DFT results

Mg₂ZrAg in I4/mmm
functional: EAM (force field)
remark: without LO-TO splitting
highest phonon wavenumber at q = 0 (without LO–TO splitting): 320 1/cm